(CH3)2NNH2 adsorbate on Ir(111) predosed with 1.9 hfac per square nanometre, 1.61 nm² cell, hfac: hexafluoroacetylacetonate / rev-vdW-DF2 / shortest bond from adsorbate N to surface Ir: 2.13 Å / C-N bond length within the adsorbate: 1.49 Å / N-N bond length within the adsorbate: 1.50 Å